Simulation summary

## gaseous Hacac⁺, doublet, cation of: acetylacetone (enol)
ωB97X-D3(BJ) results
Hirshfeld net atomic charge of the O with no bonded H neighbors: -0.13 e
min. Hirshfeld spin on one CH3 group: 0.00
highest Hirshfeld spin population among the CH3 groups: 0.02
lowest Hirshfeld spin population on one C atom that bears no H: 0.01
highest Hirshfeld spin population on one C atom that bears no H: 0.07
Hirshfeld spin population on the OH group: 0.14